Relaxed structures from a DFT study of these cases:
- C on N's site with added H near the interface of Al2O3 on GaN(0001)
- C on N's site near the interface of Al2O3 on GaN(0001)

They can include metastable forms and reference structures, such as a clean host or a free molecule. Learned potentials proposed many of the starting structures, and made any amorphous part.

A periodic cell (Al52CGa75H5N74O79, charge +4), relaxed in r2SCAN:
286
Lattice="11.4785 0 0 -0.4415 11.47 0 -0.3313 -0.3754 23.6772" pbc="T T T"
N 7.83 5.492 0.048
N 0.782 10.089 0.025
N 8.718 2.449 0.113
N 2.523 4.001 0.078
N 10.922 4.78 0.09
N 6.53 0.155 0.243
N 0.341 1.678 0.169
N 4.727 6.258 0.18
N 1.666 7.058 0.232
N 6.951 8.543 0.153
N 3.895 9.366 0.174
N 5.607 3.216 0.349
N 10.023 7.841 0.27
N 9.144 10.89 0.282
Ga 5.139 1.413 0.715
Ga 2.154 2.192 0.698
Ga 10.472 2.988 0.709
Ga 7.401 3.746 0.723
Ga 2.528 10.62 0.721
Ga 8.289 0.721 0.846
Ga 4.267 4.495 0.793
Ga 1.196 5.239 0.753
Ga 9.554 6.021 0.752
Ga 6.533 6.75 0.77
Ga 3.457 7.583 0.793
Ga 0.323 8.358 0.796
Ga 5.656 9.81 0.816
Ga 10.958 11.332 0.779
Ga 8.671 9.086 0.869
N 5.179 1.422 2.713
N 2.112 2.202 2.68
N 10.489 2.933 2.672
N 7.405 3.732 2.728
N 1.19 5.239 2.713
N 9.573 6.034 2.71
N 6.508 6.792 2.739
N 3.421 7.565 2.738
N 0.337 8.331 2.736
N 2.532 10.619 2.704
N 10.954 11.371 2.732
N 8.283 0.685 2.781
N 4.287 4.497 2.77
N 8.714 9.094 2.803
N 5.641 9.85 2.762
Ga 10.874 4.723 3.236
Ga 0.355 1.689 3.341
Ga 5.636 3.207 3.33
Ga 6.517 0.165 3.373
Ga 3.415 0.923 3.352
Ga 8.739 2.464 3.368
Ga 2.513 3.978 3.367
Ga 7.824 5.517 3.359
Ga 4.741 6.292 3.365
Ga 1.644 7.031 3.372
Ga 10.052 7.805 3.364
Ga 6.953 8.57 3.396
Ga 3.861 9.354 3.361
Ga 0.79 10.1 3.387
Ga 9.184 10.88 3.384
N 10.74 4.744 5.215
H 0.062 5.382 5.247
N 6.541 0.187 5.325
N 3.436 0.923 5.314
N 0.367 1.702 5.31
N 8.77 2.477 5.328
N 5.676 3.202 5.298
N 2.598 3.936 5.341
N 7.798 5.524 5.313
N 4.758 6.292 5.325
C 1.661 7.009 5.342
N 10.048 7.814 5.329
N 6.972 8.595 5.346
N 3.894 9.377 5.321
N 0.782 10.107 5.343
N 9.197 10.889 5.34
Ga 4.389 4.48 5.934
Ga -0.083 -0.073 5.993
Ga 8.305 0.691 5.962
Ga 5.196 1.433 5.955
Ga 2.12 2.172 6.001
Ga 10.535 2.947 5.988
Ga 7.428 3.732 5.954
Ga 9.515 6.072 5.979
Ga 6.514 6.818 5.963
Ga 3.437 7.613 5.966
Ga 0.328 8.335 6.004
Ga 8.742 9.117 5.975
Ga 5.649 9.883 5.964
Ga 2.546 10.619 5.98
Ga 1.647 5.317 6.22
N -0.053 -0.095 7.946
N 8.321 0.669 7.912
N 5.197 1.442 7.899
N 10.551 2.956 7.933
N 7.442 3.735 7.899
N 4.336 4.504 7.877
N 9.625 6.018 7.911
N 6.559 6.813 7.899
N 3.454 7.578 7.924
N 8.784 9.09 7.921
N 5.656 9.883 7.908
N 2.55 10.62 7.925
N 2.122 2.186 7.952
N 0.358 8.311 7.956
N 1.274 5.234 8.065
Ga 8.768 2.45 8.544
Ga 5.668 3.224 8.511
Ga 4.791 6.295 8.51
Ga 6.998 8.61 8.529
Ga 6.542 0.198 8.558
Ga 3.449 0.915 8.602
Ga 2.63 3.928 8.628
Ga 10.921 4.745 8.598
Ga 7.859 5.522 8.574
Ga 1.706 7.08 8.636
Ga 10.077 7.781 8.607
Ga 3.891 9.364 8.559
Ga 0.81 10.087 8.632
Ga 9.219 10.875 8.584
Ga 0.376 1.665 8.655
N 5.66 3.254 10.423
N 4.802 6.318 10.418
N 7.009 8.666 10.449
N 6.517 0.247 10.499
N 3.423 0.919 10.543
N 8.77 2.447 10.476
N 7.837 5.534 10.518
N 10.089 7.752 10.545
N 3.875 9.374 10.484
N 9.242 10.884 10.526
N 0.373 1.635 10.633
N 2.636 3.962 10.554
N 10.898 4.746 10.554
N 1.718 7.035 10.585
N 0.819 10.016 10.582
Ga 1.247 5.215 11.028
Ga 7.417 3.722 11.056
Ga 4.41 4.554 11.098
Ga 6.53 6.863 11.093
Ga 3.511 7.59 11.115
Ga 8.788 9.112 11.117
Ga 5.652 9.921 11.079
Ga 8.303 0.674 11.168
Ga 5.172 1.519 11.169
Ga 10.502 2.932 11.162
Ga 2.555 10.607 11.225
Ga 2.151 2.199 11.254
Ga 9.557 6.021 11.299
Ga 0.352 8.243 11.291
Ga -0.492 11.279 11.325
H 8.343 0.575 12.71
O 1.117 5.04 12.845
O 6.605 7.399 12.835
O 4.822 1.949 12.918
O 7.343 3.362 12.86
O 4.833 4.803 12.905
O 3.902 7.504 12.898
O 9.091 8.963 12.928
O 5.344 10 12.877
O 1.834 2.455 13.069
O 10.408 3.014 13.075
O 9.056 6.135 13.127
O -0.238 10.719 13.099
O 2.56 10.828 13.084
O 0.241 7.861 13.167
Al 5.622 3.317 13.735
Al 8.156 7.673 13.69
Al 0.508 3.613 13.809
Al 5.311 8.386 13.824
Al 8.743 2.911 13.884
Al 4.049 6.059 13.932
Al 4.163 10.891 13.936
Al 0.859 6.392 13.955
Al 10.582 9.201 14.102
Al 1.142 11.148 14.325
Al 2.824 2.41 14.563
O 8.657 1.319 14.705
O -0.273 5.233 14.825
O 2.447 6.204 14.767
O 4.111 3.631 14.944
Al 9.366 5.741 14.908
O 6.972 8.636 14.854
O 5.542 0.482 14.98
O 4.255 9.426 14.971
O 5.102 6.863 15.064
O 9.673 7.632 15.096
O 3.047 0.729 15.189
O 0.413 0.786 15.196
O 6.668 2.984 15.203
O 9 4.019 15.181
O 0.71 9.627 15.235
O 9.443 10.247 15.222
Al 10.138 0.502 15.373
O 1.347 3.157 15.379
Al 7.03 1.18 15.574
O 7.563 5.971 15.598
Al 7.957 9.653 15.953
Al 6.515 7.325 16.128
Al 7.477 4.248 16.243
Al 4.51 0.834 16.464
Al 2.423 6.513 16.511
Al 0.585 1.996 16.633
Al -0.147 5.081 16.634
O 7.261 11.12 16.555
Al 4.33 3.988 16.672
Al 4.072 9.17 16.66
O 10.29 1.475 16.835
O 0.74 6.533 16.877
O 2.592 8.232 16.863
Al 0.972 9.101 16.897
O 9.737 5.832 16.968
Al 9.628 7.619 17.016
O 7.974 8.272 17.081
O 6.13 1.456 17.185
O 3.779 2.376 17.167
O 5.912 4.6 17.253
O 5.333 8.074 17.348
O 3.209 5.207 17.409
O 10.76 8.916 17.446
O -0.008 3.579 17.529
O 3.964 10.771 17.453
O 8.468 3.846 17.768
Al 9.514 2.476 18.037
Al 7.123 0.384 18.069
O 1.515 1.401 18.112
O 1.55 9.871 18.484
Al 9.04 5.38 18.696
O 8.449 1.217 18.782
Al 3.122 2.271 18.783
Al 5.879 4.711 19.041
O 9.682 7.223 19.017
Al 5.06 7.702 19.057
Al 10.247 9.317 19.122
Al 1.506 -0.027 19.228
Al 2.914 5.319 19.35
Al 4.07 10.673 19.348
O 5.884 10.819 19.252
O -0.652 11.037 19.323
Al 0.278 3.479 19.398
O 2.112 3.665 19.354
O 4.64 6.029 19.399
O 3.737 8.827 19.443
O 8.658 10.144 19.366
O 10.542 2.2 19.498
O 4.799 3.32 19.479
O 10.658 4.95 19.512
O 1.652 6.64 19.451
O 3.383 0.652 19.607
Al 1.931 8.447 19.646
Al 9.828 0.511 19.682
O 7.479 5.219 19.689
Al -0.21 6.677 19.827
O 6.483 8.109 19.944
Al 7.085 9.71 19.872
O 0.099 8.518 20.083
O 1.582 -0.256 21.147
Al 5.184 2.966 21.186
O 0.528 3.61 21.322
O 3.031 5.136 21.28
O 3.973 10.636 21.32
O 9.268 0.642 21.416
O 6.621 2.065 21.448
O 2.025 8.654 21.47
O 3.502 2.332 21.601
O 8.901 3.842 21.569
O 5.749 4.7 21.575
Al 7.549 5.114 21.618
O 10.772 6.33 21.569
O 7.212 9.759 21.649
Al 3.186 0.477 21.661
O 7.988 6.894 21.73
O 10.002 9.271 21.735
Al 0.463 9.598 21.744
Al 2.236 3.648 21.85
O 4.816 7.623 21.754
Al 8.289 2.126 21.899
Al 10.571 4.519 21.855
Al 6.611 8.064 21.871
Al 4.454 5.881 21.982
Al 3.656 9.005 21.979
Al 9.6 7.532 22.114
Al 8.74 10.482 22.132
H 0.013 1.272 22.824
H 6.217 -0.239 22.897
H 1.331 6.718 22.888
N 3.089 0.515 23.656

A periodic cell (Al52CGa75H5N74O79, charge +4), relaxed in r2SCAN:
286
Lattice="11.4785 0 0 -0.4415 11.47 0 -0.3313 -0.3754 23.6772" pbc="T T T"
N 0.794 10.096 0.022
N 8.728 2.45 0.126
N 2.534 3.991 0.062
N 10.932 4.772 0.086
N 7.854 5.491 0.07
N 6.541 0.16 0.238
N 0.339 1.684 0.175
N 4.742 6.256 0.182
N 6.966 8.538 0.157
N 3.913 9.374 0.162
N 5.618 3.216 0.35
N 1.68 7.053 0.266
N 10.04 7.829 0.291
N 9.148 10.884 0.283
Ga 5.15 1.415 0.715
Ga 2.159 2.178 0.682
Ga 10.474 2.996 0.74
Ga 7.41 3.745 0.733
Ga 1.204 5.22 0.722
Ga 2.544 10.619 0.715
Ga 8.299 0.719 0.849
Ga 4.273 4.492 0.784
Ga 9.583 6.004 0.786
Ga 6.552 6.745 0.777
Ga 3.486 7.592 0.774
Ga 0.335 8.37 0.788
Ga 5.678 9.815 0.804
Ga 10.959 11.337 0.77
Ga 8.685 9.079 0.88
N 5.188 1.428 2.718
N 2.115 2.137 2.663
N 10.467 2.928 2.704
N 7.409 3.734 2.74
N 1.152 4.984 2.666
N 6.523 6.786 2.749
N 3.498 7.62 2.715
N 0.333 8.41 2.727
N 2.549 10.609 2.704
N 10.932 11.396 2.724
N 8.288 0.679 2.783
N 4.288 4.497 2.762
N 9.62 6.016 2.755
N 8.735 9.081 2.813
N 5.69 9.868 2.753
Ga 5.642 3.216 3.342
H 1.376 5.781 3.252
Ga 6.531 0.181 3.381
Ga 3.431 0.908 3.355
Ga 0.341 1.697 3.353
Ga 8.724 2.452 3.384
Ga 2.572 3.858 3.377
Ga 10.848 4.674 3.397
Ga 7.844 5.517 3.374
Ga 4.755 6.286 3.375
Ga 10.072 7.8 3.391
Ga 6.972 8.565 3.404
Ga 3.94 9.418 3.37
Ga 0.774 10.197 3.394
Ga 9.178 10.875 3.395
Ga 1.802 7.552 3.514
N 6.526 0.189 5.332
N 3.426 0.935 5.315
N 0.342 1.692 5.317
N 8.733 2.463 5.341
N 5.639 3.23 5.309
N 2.537 3.958 5.323
N 10.914 4.719 5.341
N 7.848 5.519 5.328
N 4.759 6.296 5.326
C 1.671 7.043 5.338
N 10.067 7.809 5.346
N 3.898 9.381 5.327
N 0.782 10.125 5.345
N 6.974 8.591 5.353
N 9.188 10.88 5.35
Ga 4.301 4.505 5.937
Ga 11.381 -0.07 6.01
Ga 8.291 0.681 5.976
Ga 5.185 1.449 5.958
Ga 2.093 2.186 5.996
Ga 10.499 2.95 6.001
Ga 7.405 3.738 5.963
Ga 1.203 5.257 5.982
Ga 9.617 6.024 5.981
Ga 6.536 6.805 5.965
Ga 3.449 7.601 5.999
Ga 0.324 8.355 6.039
Ga 8.744 9.101 5.987
Ga 5.652 9.882 5.977
Ga 2.55 10.63 5.99
N 8.303 0.662 7.926
N 5.182 1.446 7.902
N 2.098 2.193 7.944
N 7.421 3.734 7.909
N 4.313 4.51 7.873
N 9.614 6.018 7.923
N 6.548 6.812 7.899
N 3.446 7.583 7.931
N 8.773 9.087 7.932
N 5.644 9.882 7.917
N 2.539 10.627 7.931
N -0.069 -0.099 7.958
N 10.521 2.942 7.953
N 1.215 5.248 7.96
N 0.344 8.323 7.969
Ga 5.638 3.232 8.51
Ga 4.779 6.29 8.507
Ga 6.985 8.607 8.535
Ga 6.521 0.2 8.564
Ga 3.429 0.929 8.6
Ga 8.744 2.447 8.555
Ga 2.572 3.973 8.558
Ga 10.913 4.741 8.599
Ga 7.852 5.522 8.573
Ga 1.685 7.043 8.587
Ga 10.066 7.777 8.616
Ga 3.874 9.367 8.567
Ga 0.801 10.088 8.646
Ga 9.205 10.873 8.595
Ga 0.356 1.665 8.657
N 5.638 3.256 10.425
N 4.79 6.32 10.414
N 6.498 0.25 10.507
N 3.406 0.925 10.541
N 8.748 2.445 10.49
N 2.607 3.974 10.507
N 7.822 5.535 10.52
N 6.995 8.667 10.455
N 3.859 9.378 10.489
N 9.227 10.885 10.54
N 0.354 1.633 10.634
N 10.88 4.743 10.558
N 1.703 7.03 10.556
N 10.075 7.752 10.552
N 0.807 10.019 10.591
Ga 1.229 5.219 11.019
Ga 7.396 3.726 11.056
Ga 4.378 4.556 11.08
Ga 6.514 6.863 11.095
Ga 3.49 7.589 11.105
Ga 8.776 9.109 11.124
Ga 5.636 9.921 11.082
Ga 8.284 0.671 11.171
Ga 5.15 1.523 11.173
Ga 2.131 2.214 11.227
Ga 10.487 2.931 11.164
Ga 2.541 10.613 11.228
Ga 9.543 6.02 11.3
Ga 0.345 8.238 11.281
Ga -0.502 11.278 11.334
H 8.318 0.564 12.719
O 1.116 5.043 12.839
O 6.596 7.398 12.838
O 4.806 1.947 12.929
O 7.333 3.366 12.862
O 4.814 4.798 12.893
O 3.894 7.507 12.89
O 9.082 8.962 12.935
O 5.336 10.006 12.88
O 1.837 2.462 13.047
O 10.405 3.015 13.078
O 9.048 6.134 13.131
O -0.247 10.721 13.109
O 2.552 10.825 13.085
O 0.237 7.859 13.161
Al 5.617 3.32 13.734
Al 8.148 7.671 13.692
Al 0.515 3.612 13.801
Al 5.301 8.392 13.822
Al 8.739 2.918 13.886
Al 4.046 6.062 13.921
Al 4.154 10.901 13.941
Al 0.86 6.394 13.95
Al 10.579 9.198 14.102
Al 1.14 11.136 14.33
Al 2.839 2.403 14.533
O 8.662 1.318 14.696
O -0.269 5.236 14.828
O 2.448 6.201 14.761
O 4.117 3.627 14.943
Al 9.369 5.743 14.909
O 6.968 8.637 14.856
O 5.552 0.48 14.982
O 4.25 9.43 14.971
O 5.096 6.864 15.061
O 9.671 7.632 15.1
O 3.063 0.725 15.18
O 0.426 0.777 15.211
O 6.674 2.984 15.201
O 8.999 4.024 15.183
O 0.71 9.61 15.235
O 9.446 10.25 15.226
Al 10.148 0.506 15.372
O 1.362 3.148 15.36
Al 7.037 1.181 15.573
O 7.564 5.974 15.604
Al 7.96 9.653 15.95
Al 6.512 7.327 16.126
Al 7.477 4.25 16.242
Al 4.517 0.838 16.464
Al 2.435 6.516 16.503
Al 0.598 2.009 16.628
Al -0.134 5.103 16.636
O 7.268 11.122 16.553
Al 4.327 3.987 16.67
Al 4.079 9.174 16.661
O 10.293 1.508 16.819
O 0.744 6.57 16.857
O 2.608 8.229 16.866
Al 0.97 9.067 16.893
O 9.745 5.834 16.975
Al 9.623 7.621 17.018
O 7.973 8.277 17.084
O 6.139 1.459 17.186
O 3.785 2.375 17.171
O 5.912 4.599 17.251
O 5.337 8.074 17.349
O 3.204 5.206 17.408
O 10.756 8.915 17.449
O 0.038 3.604 17.527
O 3.974 10.773 17.455
O 8.469 3.848 17.769
Al 9.501 2.469 18.038
Al 7.124 0.378 18.067
O 1.519 1.405 18.114
O 1.552 9.859 18.48
Al 9.046 5.381 18.7
O 8.453 1.206 18.784
Al 3.128 2.267 18.785
Al 5.888 4.706 19.038
O 9.685 7.22 19.024
Al 5.068 7.698 19.058
Al 10.255 9.317 19.123
Al 1.515 -0.034 19.219
O 5.893 10.81 19.25
Al 4.079 10.67 19.346
O -0.645 11.039 19.321
Al 0.287 3.479 19.391
O 2.128 3.661 19.371
Al 2.92 5.32 19.351
O 4.647 6.024 19.397
O 1.652 6.636 19.449
O 3.744 8.823 19.45
O 8.668 10.141 19.38
O 10.543 2.204 19.486
O 4.818 3.315 19.483
O 10.661 4.947 19.521
O 3.388 0.645 19.602
Al 1.936 8.444 19.645
Al 9.837 0.511 19.687
O 7.485 5.216 19.693
Al -0.209 6.676 19.835
O 6.493 8.101 19.944
Al 7.093 9.702 19.872
O 0.104 8.517 20.088
O 1.593 -0.262 21.142
Al 5.199 2.96 21.188
O 0.534 3.601 21.319
O 3.041 5.139 21.283
O 3.985 10.636 21.314
O 9.28 0.64 21.422
O 6.632 2.055 21.458
O 2.033 8.647 21.471
O 3.517 2.325 21.595
O 8.906 3.835 21.572
O 5.763 4.694 21.586
Al 7.561 5.108 21.624
O 10.784 6.325 21.579
Al 3.197 0.473 21.655
O 7.999 6.887 21.74
O 10.009 9.26 21.749
Al 0.471 9.596 21.742
O 7.217 9.754 21.65
Al 2.248 3.64 21.831
O 4.828 7.618 21.755
Al 8.299 2.122 21.912
Al 10.576 4.51 21.851
Al 6.623 8.058 21.875
Al 4.467 5.877 21.985
Al 3.669 9.004 21.967
Al 9.61 7.521 22.132
Al 8.745 10.474 22.133
H -0.008 1.295 22.829
H 6.227 -0.225 22.892
H 1.339 6.703 22.92
N 3.103 0.512 23.648

A periodic cell (Al52CGa75H5N74O79), relaxed in r2SCAN:
286
Lattice="11.4785 0 0 -0.4415 11.47 0 -0.3313 -0.3754 23.6772" pbc="T T T"
N 7.862 5.499 0.037
N 0.797 10.099 0.019
N 8.731 2.456 0.098
N 2.528 3.996 0.065
N 10.945 4.781 0.102
N 6.967 8.553 0.145
N 6.539 0.178 0.218
N 0.333 1.691 0.174
N 4.749 6.264 0.162
N 3.912 9.376 0.171
N 1.684 7.058 0.27
N 10.047 7.833 0.284
N 9.152 10.887 0.276
Ga 5.161 1.487 0.67
Ga 2.159 2.181 0.688
Ga 7.353 3.74 0.671
Ga 4.309 4.47 0.746
Ga 2.549 10.629 0.734
Ga 8.298 0.732 0.843
Ga 10.463 3.003 0.753
Ga 1.218 5.226 0.75
Ga 9.578 6.005 0.797
Ga 6.556 6.751 0.772
Ga 3.495 7.586 0.792
Ga 0.34 8.375 0.807
Ga 5.679 9.835 0.811
Ga 10.961 11.343 0.782
Ga 8.687 9.082 0.885
N 5.188 1.447 2.661
N 2.114 2.139 2.657
N 10.463 2.935 2.702
N 7.394 3.735 2.671
N 4.297 4.493 2.711
N 1.157 4.984 2.677
N 9.619 6.019 2.749
N 6.526 6.79 2.73
N 3.497 7.619 2.716
N 0.332 8.414 2.728
N 5.686 9.876 2.746
N 2.548 10.611 2.704
N 10.929 11.401 2.722
N 8.283 0.687 2.767
N 8.731 9.087 2.805
Ga 3.446 0.915 3.349
Ga 5.644 3.222 3.337
H 1.379 5.777 3.271
Ga 6.517 0.2 3.373
Ga 0.339 1.704 3.361
Ga 8.703 2.469 3.374
Ga 2.594 3.86 3.378
Ga 10.848 4.68 3.408
Ga 7.836 5.506 3.365
Ga 4.759 6.276 3.377
Ga 10.068 7.806 3.409
Ga 6.967 8.568 3.411
Ga 3.939 9.414 3.381
Ga 0.771 10.2 3.411
Ga 9.169 10.884 3.402
Ga 1.8 7.554 3.543
N 6.521 0.19 5.319
N 3.428 0.926 5.304
N 0.341 1.698 5.316
N 8.732 2.466 5.327
N 5.644 3.225 5.294
N 2.549 3.946 5.316
N 10.923 4.724 5.341
N 7.859 5.516 5.313
N 4.789 6.286 5.318
N 10.04 7.82 5.347
N 6.964 8.593 5.349
N 3.893 9.372 5.326
N 0.77 10.136 5.348
N 9.179 10.887 5.347
C 1.67 7.056 5.353
Ga 4.313 4.503 5.93
Ga 11.382 -0.073 6.005
Ga 8.286 0.684 5.972
Ga 5.185 1.449 5.954
Ga 2.102 2.183 5.985
Ga 10.499 2.955 5.993
Ga 7.406 3.741 5.957
Ga 1.229 5.266 5.965
Ga 9.62 6.028 5.971
Ga 6.544 6.796 5.957
Ga 3.445 7.56 5.982
Ga 0.337 8.321 6.015
Ga 8.739 9.098 5.983
Ga 5.643 9.88 5.973
Ga 2.545 10.618 5.981
N 8.293 0.672 7.923
N 5.175 1.452 7.9
N 2.096 2.194 7.942
N 10.516 2.95 7.95
N 7.414 3.741 7.906
N 4.314 4.513 7.874
N 9.612 6.023 7.921
N 6.549 6.815 7.901
N 3.448 7.581 7.936
N 8.762 9.095 7.932
N 5.636 9.887 7.918
N 2.533 10.627 7.93
N -0.078 -0.09 7.958
N 1.216 5.249 7.961
N 0.335 8.328 7.974
Ga 5.633 3.236 8.508
Ga 2.569 3.979 8.543
Ga 4.777 6.299 8.5
Ga 6.978 8.618 8.524
Ga 6.512 0.207 8.565
Ga 3.423 0.929 8.589
Ga 0.348 1.671 8.639
Ga 8.735 2.453 8.55
Ga 10.91 4.75 8.581
Ga 7.848 5.529 8.562
Ga 1.678 7.056 8.56
Ga 10.062 7.792 8.598
Ga 3.868 9.368 8.555
Ga 0.789 10.089 8.627
Ga 9.193 10.882 8.588
N 5.632 3.256 10.435
N 4.786 6.319 10.422
N 6.488 0.253 10.511
N 3.4 0.928 10.545
N 8.739 2.454 10.487
N 2.602 3.975 10.508
N 7.817 5.534 10.525
N 6.99 8.667 10.456
N 3.855 9.382 10.495
N 9.217 10.89 10.535
N 0.346 1.639 10.635
N 10.876 4.745 10.559
N 1.698 7.031 10.559
N 10.066 7.755 10.552
N 0.803 10.027 10.591
Ga 1.226 5.22 11
Ga 10.475 2.932 11.145
Ga 7.392 3.722 11.055
Ga 4.377 4.558 11.073
Ga 6.514 6.869 11.076
Ga 3.49 7.588 11.086
Ga 8.774 9.113 11.1
Ga 5.636 9.925 11.066
Ga 8.28 0.672 11.185
Ga 5.146 1.524 11.174
Ga 2.125 2.216 11.208
Ga 2.54 10.616 11.217
Ga 9.537 6.02 11.278
Ga 0.342 8.239 11.25
Ga -0.51 11.276 11.306
H 8.311 0.617 12.719
O 1.103 5.034 12.835
O 6.587 7.385 12.841
O 4.791 1.942 12.95
O 7.317 3.375 12.88
O 4.772 4.781 12.918
O 3.882 7.51 12.891
O 9.075 8.971 12.931
O 5.347 9.998 12.884
O 1.835 2.458 13.049
O 10.395 3.007 13.085
O 9.034 6.134 13.138
O -0.248 10.719 13.103
O 2.562 10.845 13.102
O 0.226 7.863 13.166
Al 5.603 3.316 13.745
Al 8.144 7.677 13.666
Al 0.509 3.596 13.789
Al 5.298 8.381 13.807
Al 8.729 2.906 13.886
Al 4.026 6.069 13.919
Al 0.838 6.385 13.933
Al 4.176 10.892 13.936
Al 10.573 9.21 14.07
Al 1.135 11.152 14.311
Al 2.841 2.412 14.53
O 8.649 1.336 14.756
O -0.291 5.243 14.826
O 2.424 6.203 14.763
Al 9.34 5.738 14.912
O 6.966 8.622 14.859
O 5.528 0.473 15.014
O 4.115 3.609 14.997
O 4.251 9.42 14.972
O 5.081 6.856 15.066
O 9.648 7.625 15.107
O 0.414 0.795 15.175
O 3.033 0.762 15.233
O 6.644 2.982 15.231
O 8.977 4.018 15.188
O 0.716 9.638 15.237
O 9.444 10.248 15.225
Al 10.142 0.506 15.369
O 1.353 3.16 15.363
Al 7.018 1.179 15.591
O 7.53 5.944 15.657
Al 7.96 9.643 15.946
Al 6.5 7.319 16.127
Al 7.46 4.224 16.29
Al 4.491 0.847 16.499
Al 2.419 6.495 16.51
Al 0.621 1.98 16.633
Al -0.158 5.065 16.627
O 7.249 11.096 16.558
Al 4.343 3.97 16.724
Al 4.07 9.16 16.66
O 10.322 1.443 16.845
O 0.747 6.493 16.912
O 2.585 8.22 16.851
Al 0.979 9.111 16.891
O 9.732 5.826 16.968
Al 9.622 7.612 17.018
O 7.972 8.275 17.089
O 6.141 1.444 17.209
O 3.811 2.377 17.282
O 5.92 4.532 17.368
O 3.229 5.22 17.418
O 5.327 8.059 17.35
O 10.771 8.902 17.437
O -0.016 3.559 17.513
O 3.973 10.756 17.457
O 8.498 3.822 17.777
Al 9.553 2.46 18.029
Al 7.14 0.371 18.077
O 1.501 1.401 18.12
O 1.558 9.863 18.476
Al 9.058 5.363 18.698
O 8.486 1.19 18.762
Al 3.301 2.327 18.97
O 9.698 7.227 19.01
Al 5.07 7.679 19.063
Al 10.265 9.302 19.117
Al 1.527 -0.015 19.205
Al 5.891 4.642 19.194
O 5.902 10.794 19.248
O -0.634 11.021 19.31
Al 0.307 3.466 19.382
O 2.132 3.68 19.354
Al 2.925 5.324 19.371
O 4.646 6.014 19.426
O 3.746 8.815 19.427
O 8.677 10.124 19.352
Al 4.087 10.658 19.353
O 10.557 2.197 19.505
O 10.698 4.957 19.468
O 1.672 6.645 19.463
O 3.394 0.609 19.594
Al 1.942 8.449 19.647
Al 9.856 0.501 19.676
O 4.806 3.278 19.668
O 7.53 5.215 19.704
Al -0.194 6.669 19.816
O 6.498 8.092 19.935
Al 7.108 9.687 19.86
O 0.115 8.508 20.078
O 1.58 -0.273 21.131
O 6.721 2.075 21.336
O 0.533 3.615 21.309
O 3.041 5.138 21.302
O 3.98 10.628 21.315
O 9.317 0.628 21.409
O 3.406 2.285 21.544
Al 5.236 2.94 21.55
O 5.804 4.77 21.532
O 2.039 8.654 21.469
O 8.95 3.853 21.57
Al 7.598 5.132 21.647
O 10.79 6.322 21.56
O 7.234 9.758 21.631
Al 3.168 0.459 21.668
O 8.021 6.919 21.723
O 4.83 7.642 21.74
O 10.021 9.263 21.733
Al 0.474 9.598 21.752
Al 8.336 2.128 21.888
Al 2.234 3.638 21.852
Al 10.597 4.517 21.89
Al 6.631 8.068 21.884
Al 4.477 5.895 21.975
Al 3.668 9.009 21.995
Al 9.628 7.527 22.136
Al 8.757 10.476 22.136
H -0.018 1.299 22.83
H 6.241 -0.219 22.874
H 1.345 6.699 22.925
N 3.097 0.51 23.641
N 5.258 2.868 23.647
